Calculated properties

| crystal | space group | system | functional | result |
|---|---|---|---|---|
| TiPt<sub>4</sub>Al<sub>3</sub> | P4/mmm | keeping the TiRu<sub>4</sub>Al<sub>3</sub> lattice | r2SCAN | density of states within about 0.2 eV of the Fermi level 0.589 states/eV per atom |
| FeV3P4 | Pm | - | PET-OMat-S (machine-learned potential) | shear modulus (Hill average) 109.1 GPa; Young's modulus (Hill average) 266.8 GPa; Poisson's ratio (Hill average) 0.223; longitudinal speed of sound in a polycrystal 7.586 km/s; transverse speed of sound in a polycrystal 4.531 km/s; elastic Debye temperature 635.1 K |